First-principles data

When Mn10FeCo (Cmmm) (2 + 2 superlattice) is calculated with r2SCAN meta-GGA (remark: doubtful: it relaxed to a cell whose proportions differ from the given one's by over 8%), the magnetic moment per atom is 1.56 μ_B/atom.
When hexagonal NbTaAl (P6$_3$/mmc) is calculated with HSE06 hybrid DFT, the theoretical bandgap energy is 0.00 eV.
We ran TASK on beta-chromium heminitride (P$\bar{3}$1m) and found that its electronic density of states near the Fermi level (within about 0.4 eV) is 0.997 states/eV per atom.
We ran r2SCAN meta-GGA on tetragonal SrGa$_3$Al (I4mm) and found that its V/N is 21.3 Å³/atom.
When tetragonal PdCd$_4$Au$_2$ (P$\bar{4}$m2) is calculated with PET-MAD-S 1.6 (machine-learned potential), the V/N is 19.9 Å³/atom.
We ran r2SCAN meta-GGA on RhSnPb (Cmce) (1 + 1 superlattice) and found that its electronic density of states near the Fermi level (within about 0.4 eV) is 0.432 states/eV per atom.
When a sheet of WSTe is calculated with rev-vdW-DF2 (remark: doubtful), the electron affinity (EA) is 3.26 eV.
We ran GGA-PBEsol on tetragonal SrCaMo$_2$O$_8$ (I$\bar{4}$) (1 + 1 superlattice) and found that its formation energy per atom is -2.59 eV/atom.